Computed values

| Crystal | Symmetry | System | Functional | Surface formation energy [J/m²] |
|---|---|---|---|---|
| Ag8InAl6TcF32 | P-1 | (001) surface | DFT (r2SCAN) | 0.4 |